First-principles data

Formula & Case & Method & Remark & Result \\
\hline
gaseous Si(SH)3 & name: tris(sulfanyl)silicon & ωB97M-V//ωB97X-D3(BJ) & - & S 3p character of the orbital vacated on vertical ionization 44 %; Si 3p character of the orbital vacated on vertical ionization 34 %; Si 3s character of the orbital vacated on vertical ionization 18 %; proportion of the orbital losing an electron on vertical ionization that is not described by the free atoms' occupied shells 4 %; r.m.s. radius of the orbital that loses an electron on vertical ionisation 2.1 Å \\
gaseous MoOS2 & name: oxodisulfidomolybdenum & ωB97M-V//ωB97X-D3(BJ) & - & S 3p character of the orbital vacated on vertical ionization 96 %; r.m.s. radius of the orbital that loses an electron on vertical ionisation 2.1 Å \\
gaseous GeS2 & name: germanium disulfide & ωB97M-V//ωB97X-D3(BJ) & - & S 3p character of the orbital vacated on vertical ionization 98 %; r.m.s. radius of the orbital that loses an electron on vertical ionisation 2.2 Å \\
gaseous GaH3(SMe2) & name: (dimethyl sulfide)trihydridogallium & ωB97M-V//ωB97X-D3(BJ) & - & S 3p character of the orbital vacated on vertical ionization 62 %; H 1s character of the orbital vacated on vertical ionization 25 %; Ga 4p character of the orbital vacated on vertical ionization 8 %; r.m.s. radius of the orbital that loses an electron on vertical ionisation 1.9 Å \\
gaseous ReS & name: rhenium monosulfide & ωB97M-V//ωB97X-D3(BJ) & a ground state's spin is unsure & S 3p character of the orbital vacated on vertical ionization 71 %; Re 5d character of the orbital vacated on vertical ionization 22 %; proportion of the orbital losing an electron on vertical ionization that is not described by the free atoms' occupied shells 6 %; r.m.s. radius of the orbital that loses an electron on vertical ionisation 1.8 Å \\
gaseous SBr & name: sulfur monobromide & ωB97M-V//ωB97X-D3(BJ) & - & S 3p character of the orbital vacated on vertical ionization 75 %; Br 4p character of the orbital vacated on vertical ionization 25 %; r.m.s. radius of the orbital that loses an electron on vertical ionisation 1.6 Å \\
gaseous AlF3(SMe2) & name: (dimethyl sulfide)trifluoroaluminium & ωB97M-V//ωB97X-D3(BJ) & - & S 3p character of the orbital vacated on vertical ionization 72 %; H 1s character of the orbital vacated on vertical ionization 11 %; F 2p character of the orbital vacated on vertical ionization 9 %; C 2p character of the orbital vacated on vertical ionization 4 %; r.m.s. radius of the orbital that loses an electron on vertical ionisation 1.7 Å \\
gaseous SiCl3(SH) & name: trichloro(sulfanyl)silane & ωB97M-V//ωB97X-D3(BJ) & - & S 3p character of the orbital vacated on vertical ionization 84 %; Cl 3p character of the orbital vacated on vertical ionization 13 %; r.m.s. radius of the orbital that loses an electron on vertical ionisation 1.7 Å \\
gaseous MoO2Cl2(SMe2) & name: dichloro(dimethyl sulfide)dioxomolybdenum & ωB97M-V//ωB97X-D3(BJ) & - & S 3p character of the orbital vacated on vertical ionization 55 %; Cl 3p character of the orbital vacated on vertical ionization 24 %; O 2p character of the orbital vacated on vertical ionization 8 %; H 1s character of the orbital vacated on vertical ionization 7 %; r.m.s. radius of the orbital that loses an electron on vertical ionisation 2.2 Å \\
gaseous AlCl2(SMe) & name: dichloro(methanethiolato)aluminium & ωB97M-V//ωB97X-D3(BJ) & - & S 3p character of the orbital vacated on vertical ionization 85 %; H 1s character of the orbital vacated on vertical ionization 5 %; Al 3p character of the orbital vacated on vertical ionization 4 %; r.m.s. radius of the orbital that loses an electron on vertical ionisation 1.5 Å \\
gaseous SO(OH) & name: hydroxooxosulfur & ωB97M-V//ωB97X-D3(BJ) & - & S 3p character of the orbital vacated on vertical ionization 56 %; O 2p character of the orbital vacated on vertical ionization 42 %; r.m.s. radius of the orbital that loses an electron on vertical ionisation 1.4 Å \\